Computed values

According to r2SCAN, an O atom (neighbours Zn at 2.03 Å (which has 5 O), In at 2.09 Å (4 O), Zn at 2.20 Å (5 O), In at 2.21 Å (6 O); 3.37 Å from the defect) at an O vacancy holding one H (charge 0; as H on metal; the missing O was bonded to 1 In, 1 Ga and 2 Zn; nearest metals Ga at 1.8 Å, Zn at 1.9 Å, Zn at 2.2 Å, In at 2.4 Å and Zn at 3.4 Å) in amorphous InGaZnO4 cooled from the melt at 270 K/ps (remark: a learned potential made the glass; it may ionize in a larger cell; this form is never the stable one in HSE06) has a net s spin on the atom (in its PAW sphere) of 0.004 electrons and a net p spin on the atom (in its PAW sphere) of 0.046 electrons.
According to PBE0-D4//rev-vdW-DF2, solid W(C9H14N2)(CO)5 (C9H14N2 has SMILES C=CCN1[C-]=[N+](CC=C)CC1) (molecular crystal, space group P21/c, 4 formula units per primitive cell) (remark: the same calculation in rev-vdW-DF2 missed its lab check on differences between like compounds) has a static sublimation energy (no vibrations) of 121.7 kJ/mol, a sublimation enthalpy at 298 K of 116.5 kJ/mol and a D4 dispersion part of the static sublimation energy of 125.4 kJ/mol.
According to optB88-vdW//rev-vdW-DF2, the reaction H2O2* → 2 OH* on Mo(110) precovered with 12.5 CO per nm² (1.12 nm² cell) (remark: not checked against measurements) has a reaction energy (each species adsorbed separately) of -4.67 eV.
According to HSE06 (partly with r²SCAN force constants) + T-matrix and Boltzmann transport, a substitutional I impurity in cubic C (Fd-3m) (charge +2, 1 unpaired electron, no free-carrier scattering, 1e20 defects/cm³) (remark: the same calculation in r2SCAN missed its lab check on dopants that give free carriers; leaves out scattering by the defect's spin or reorientation; from a small supercell, whose images affect the defect strongly) has a lattice thermal conductivity at 300 K (free paths limited by boundaries to 20 nm) of 58.4 W/(m K), a lattice thermal conductivity at 300 K (free paths limited by boundaries to 100 nm) of 137 W/(m K) and a lattice thermal conductivity at 300 K (free paths limited by boundaries to 1000 nm) of 213 W/(m K).
At the LAK on r²SCAN geometries level, an O atom (bonded to 1 Ga and 3 Zn at 1.83 to 2.20 Å) in amorphous Ga-Zn oxide (Ga:Zn = 1:5) (defect-free, quenched sample 3) (remark: such values missed their lab check; a learned potential made the glass) shows a quadrupole coupling C_Q of ¹⁷O of 4.84 MHz.
At the HSE06 level, the N–Ti complex (N_O–Ti_Zr) in monoclinic ZrO2 (P21/c) (charge +2, spin 1/2, on the O site with 3 Zr at a mean 2.09 Å, about C1 symmetry, nucleus: O with 3 Zr at 2.05 to 2.14 Å, 2.83 Å from the atom with the most spin) shows a net p spin on the atom (in its PAW sphere) of 0.012 electrons.
According to r2SCAN, an interstitial Br atom in cubic WN (Pm-3m) (most stable site, Br takes a site of N and pushes that atom out, Br next to 3 W and 7 N, host N/W displaced off the lattice sites) has a Bader charge of Br of -0.47 e and a Bader volume of Br of 18.3 Å³.
According to G0W0@ωB97X-D3(BJ)//ωB97X-D3(BJ), gaseous Ru(allyl)(cod) (name: (allyl)(1,5-cyclooctadiene)ruthenium) (remark: not checked against measurements) has a binding energy of occupied level 7 (counted from the highest, with levels of like energy grouped) of 8.0 eV, a binding energy of occupied level 8 (counted from the highest, with levels of like energy grouped) of 8.3 eV, a binding energy of occupied level 9 (counted from the highest, with levels of like energy grouped) of 9.3 eV, a binding energy of occupied level 10 (counted from the highest, with levels of like energy grouped) of 9.9 eV, a binding energy of occupied level 11 (counted from the highest, with levels of like energy grouped) of 11.2 eV and a binding energy of occupied level 12 (counted from the highest, with levels of like energy grouped) of 12.1 eV.
According to harmonic transition-state theory on r²SCAN+rVV10//rev-vdW-DF2, the reaction Rh(EtCp)* + O* → Rh(cyclo[C(CHCH3)CHCHCHCH])* + OH* on Rh(100) (remark: the same calculation in rev-vdW-DF2 missed its lab check on barriers; the barrier may be too low, as DFT didn't follow the whole path) has a log10 of the forward rate constant in s⁻¹ (200 °C, per site at unit coverages) of 3.3, a log10 of the forward rate constant in s⁻¹ (300 °C, per site at unit coverages) of 5.0 and a log10 of the forward rate constant in s⁻¹ (400 °C, per site at unit coverages) of 6.1.
According to r²SCAN on r²SCAN+rVV10 geometries, intact adsorbed CF3COOH on bare anatase TiO2(101) (coverage 0.86 per nm²) has a shift of the vacuum level by the adsorbate (relative to the adsorbate-free surface) of 0.09 eV.
According to r²SCAN+rVV10, substitutional C on an Si site at the coincidence interface between Pnma NiSi(010) and bilayer graphene (substituting for Si 1.3 Å from the interface plane, one solute atom per 1.13 nm², matched at 4:21 surface cells, rotated by 12.6°, graphene strained by 2.4% and 1%) (remark: not checked against measurements; an idealized interface, with no sites tried inside the graphene; it has split into two defects; the solute relaxes over 1 Å off that site) has a segregation energy from a substitutional site in bulk NiSi (negative if bound) of -2.14 eV.
According to r2SCAN, an In atom (neighbours O at 2.10, 2.14, 2.15, 2.16 and 2.17 Å; nearest metal Zn at 3.14 Å; 3.8 Å from the defect) at interstitial H (charge +1; as a hydroxyl; nearest metals Zn at 2.5 Å, In at 2.6 Å, Zn at 2.7 Å, Ga at 2.9 Å and Zn at 2.9 Å) in amorphous In-Ga-Zn oxide (In:Ga:Zn = 2:1:1) (remark: such values missed their lab check, which had only other elements; a learned potential made the glass; includes a lasting rearrangement of the glass) has a quadrupole coupling C_Q of ¹¹⁵In of 168 MHz and a field-gradient asymmetry η of 0.62.
At the HSE06 level, the B–Sc complex (B_Si–Sc_Si) in 4H-SiC (4H polytype, charge -1, spin 1/2, on the hexagonal site of Si and the quasi-cubic site of Si, about Cs symmetry, nucleus: Si with 4 C at 1.87 to 1.89 Å, 4.53 Å from the atom with the most spin, mean of 2 alike) shows a net spin on the atom (in its Voronoi cell) of 0.009 electrons, a net s spin on the atom (in its PAW sphere) of 0.001 electrons, a net p spin on the atom (in its PAW sphere) of 0.005 electrons and a net d spin on the atom (in its PAW sphere) of 0.001 electrons.
At the ωB97X-D3(BJ) level, gaseous RhH(C2H5)I(CO)3 shows a dipole moment of 4.23 D.
According to harmonic transition-state theory on RPBE//rev-vdW-DF2, H loss from adsorbed Mo(NH3)(CO)5 to give Mo(NH2)(CO)5* and H* on β-Mo2N(001) with Mo/N termination (remark: only an estimate, as no saddle converged) has a log10 of the forward rate constant in s⁻¹ (200 °C) of -7.8, a log10 of the forward rate constant in s⁻¹ (300 °C) of -4.2, a log10 of the forward rate constant in s⁻¹ (400 °C) of -1.6 and a log10 of the backward rate constant in s⁻¹ (300 °C, per site at unit coverages) of -3.4.
At the optB88-vdW//rev-vdW-DF2 level, the reaction Ti(N(CH3)2)3Cp(g) + 11 AlH(CH3)2(g) → TiAl(s) + 10 Al(CH3)3(g) + 3 HCN(g) + 7/2 H2(g) (remark: this method missed its lab check, putting depositions too far uphill) shows an electronic reaction energy of -0.08 eV, a reaction free energy with each gas at 1 bar (200 °C) of -3.42 eV, a reaction free energy with each gas at 1 bar (300 °C) of -4.11 eV and a reaction free energy with each gas at 1 bar (400 °C) of -4.79 eV.
At the harmonic transition-state theory on r²SCAN+rVV10//rev-vdW-DF2 level, the decomposition step of surface-bound cyclic C(CH2CH3)(SiH2)CHCHCHCH to cyclic C(CH2CH3)(SiH)CHCHCHCH plus adsorbed H on Co/Si-terminated CoSi2(110) (remark: the same calculation in rev-vdW-DF2 missed its lab check on barriers; no saddle was found on the path) shows a log10 of the forward rate constant in s⁻¹ (200 °C) of 12.7, a log10 of the forward rate constant in s⁻¹ (300 °C) of 12.9, a log10 of the forward rate constant in s⁻¹ (400 °C) of 13.1 and a log10 of the backward rate constant in s⁻¹ (300 °C, per site at unit coverages) of 12.8.
According to ωB97M-V//ωB97X-D3(BJ), the gas-phase dissociation Sc(NH2)(OiPr)2⁺ → Sc(OiPr)2⁺ + NH2 (remark: not checked against measurements) has a dissociation energy at 0 K of 1.60 eV.
According to LAK on r²SCAN geometries, an O atom (bonded to 3 Ga; 3.48 Å from the defect) at an O vacancy (charge +2; the missing O was bonded to 4 Ga; nearest metals Ga at 2.0 Å, Ga at 2.1 Å, Ga at 2.5 Å, Ga at 2.7 Å and Ga at 3.1 Å) in amorphous Ga2O3 (a-Ga2O3) (remark: such values missed their lab check; a learned potential made the glass) has a quadrupole coupling C_Q of ¹⁷O of 6.00 MHz.
At the LDA on r²SCAN+rVV10 geometries level, a Pca2_1 Hf0.5Zr0.5O2(111) ferroelectric capacitor with Rh(111) electrodes under short-circuit boundary conditions (6 cation planes thick, ordered alloy, fcc Rh strained to fit the film, abrupt single-domain model, polarization counted from cubic fluorite, with 1/2 O added and 1/2 H added for each outermost cation at its top interface, polarized away from the top interface) (remark: not checked against measurements) shows a shift of the top interface's electron barrier from the stoichiometric interface's of 0.22 eV.
At the r²SCAN+rVV10 level, a 2-atom Ru cluster on Si(100)-(2×1), with one H on each dimer atom (lowest form found, including any reaction with the surface) (remark: an atom lies within the surface; the lowest form lies wholly beneath the top layer; it reacts with the surface, and a lower structure may well be missing) shows a shortest Ru-Ru distance within the cluster of 2.82 Å.
At the r²SCAN ΔSCF on HSE06 geometries level, a Si atom (bonded to 3 O at 1.58 to 1.69 Å and 1 F at 1.61 Å; bonded to the added F; 0.3 Å into the amorphous SiO2 from the interface) at an O vacancy with added H and F (charge +2; 0.3 Å into the amorphous InGaZnO4 from the interface) in a stack of amorphous SiO2 on amorphous InGaZnO4 (remark: atoms' shifts narrowly missed their lab check; one small model of the interface; includes a wider rearrangement of the stack; the frozen core made Si's shifts 12% too large in test molecules) shows a core-level Si 2p binding-energy shift (relative to the same atom without the defect) of 1.52 eV.
According to rev-vdW-DF2, Ir substituting for one Ru atom in the first layer of the Ru(0001) surface (remark: this method missed its lab check on pure metals) has a substitution energy (Ir taken from solid Ir, Ru returned to solid Ru) of -0.34 eV and a segregation energy (from the like site 4.2 Å deep, negative if this site is favored) of -0.10 eV.
At the LDA on r²SCAN+rVV10 geometries level, a zero-bias junction of w-Al0.67Sc0.33N(0001) with Si-terminated NiSi2(111) on both sides (8 cation planes thick, ordered alloy with zigzag chains of the rarer cation, fluorite-type NiSi2 strained to fit the film, abrupt single-domain model, polarized from bottom to top, with one N vacancy in the outermost layer at the top interface, one per 83 Å², neutral cell) (remark: not checked against measurements; includes a slide or shear of the stack) shows a vacancy formation energy (relative to N2 at 0 K, uncorrected) of 3.62 eV.
At the ωB97M-V/SMD//B3LYP-D4 level, the aqueous cleavage of the Sn-O bond of Sn(OH)3-OSn(OH)2CH3 (a cluster model of a tin-oxo resist) by HF (3 further explicit waters, etchant at 1 mol/L, a path on which the metal first binds the new group) (remark: this method missed its lab check; the metal has fewer neighbors than in many solids, so may react far more easily than its film; the metal may hold too few waters; ωB97M-V's barriers on metals are below measured ones; forms with a further bridge, which can be much lower, were left out) shows a gas-phase electronic part of the Gibbs energy barrier at 25 °C of 4.5 kJ/mol, a continuum solvation part of the Gibbs energy barrier at 25 °C of 38.4 kJ/mol, a zero-point part of the Gibbs energy barrier at 25 °C of -3.8 kJ/mol, a thermal enthalpy part of the Gibbs energy barrier at 25 °C of -0.7 kJ/mol and an entropic (-TΔS) part of the Gibbs energy barrier at 25 °C of -0.4 kJ/mol.
According to PBEsol, the band of the symmetric Hf-O stretch of O bonded to Hf and three Zn (mixed with the Zn-O stretch of O bonded to Hf and three Zn; one mode per cell) at the reacting site after the step HfCl4 → HfCl3* + Cl* on bare wurtzite-type ZnO(10-10) (1.3 nm² cell) (remark: the product may have lower forms) has a mean length of the stretching bonds of 2.018 Å.
According to r²SCAN on r²SCAN+rVV10 geometries, a Cl atom (bonded to Al; accepting 2 H bonds from N; one of 3 alike) of intact adsorbed AlCl3 on TiN(111), with a full layer of NH in the places of the next N (coverage 1.08 per nm²) (remark: an idealized termination; a bond of the surface opens) has a Bader charge of Cl (ground state) of -0.80 e, a Bader charge of Cl (with the core hole, counting its charge) of -0.02 e, an adsorbate's gain of Bader electrons with the core hole (which overstates the charge transfer) of 0.26 and a range of the initial-state Cl 2p3/2 shifts over the like atoms (highest less lowest) of 0.06 eV.
At the RPBE//rev-vdW-DF2 level, CH3OH* → CH2OH* + H* on Ir(111) already carrying 2.9 × 10¹⁴ CH2CHCH2/cm² (1.03 nm² cell) (remark: the reactant is unbound in this method, so this means little) shows an activation barrier from the adsorbed reactant of 1.28 eV.
According to r²SCAN+rVV10//rev-vdW-DF2, IrCl(CO)3 on Al/Ir-terminated IrAl(110) with 5.9 preadsorbed Cl atoms/nm² (1.02 nm² cell) (remark: the same calculation in rev-vdW-DF2 missed its lab check on clean surfaces; the layer rearranges into a higher form than its reference, and a lower one may exist; an adsorbed state may be short-lived; it may split as it lands) has a change in adsorption energy from the clean surface (positive if weaker) of 1.11 eV.
According to HSE06-D3(BJ)//r²SCAN+rVV10, the reaction O-H* + SnMe(NMe2)3 → O-SnMe(NMe2)2* + HNMe2 (first ligand exchange) on hydroxylated rutile SnO2(110), with 4.7 terminal OH and 4.7 bridging OH per nm² (1.29 nm² cell) (remark: r2SCAN+rVV10 missed its lab check on barriers; no saddle was found; sensitive to the slab's thickness; the barrier from the intact adsorbed state is unknown) has an overall barrier (largest rise from any state to a later one, desorption included) of 0.54 eV.
According to DD-PBE0 on r²SCAN geometries, an extra Ni atom in amorphous SiOₓ with x = 1.75 (charge +1, Fermi level at mid-gap, mean over cells' lowest sites) (remark: not checked against measurements; the glass is a bond-switching model) has a solution energy (against a free Ni atom) of -1.17 eV.
At the ωB97M-V/SMD//B3LYP-D4 with 12 explicit outer waters level, the aqueous equilibrium [Ce(C2O4)(H2O)6]²⁺ ⇌ [Ce(C2O4)(OH)(H2O)5]⁺ + H⁺ (ligand, in any protonation state: oxalate) (remark: this method missed its lab check; the method's mean absolute error on like measurements is 1.6 log units) shows a pKa at 25 °C of 5.7 and a standard Gibbs energy of reaction at 25 °C of 32.6 kJ/mol.